Computed values

LaInAl2N4 (I-4) by PBEsol (remark: doubtful) → mean electronic dielectric constant ε∞ 7.136, static refractive index n(0) averaged over directions 2.671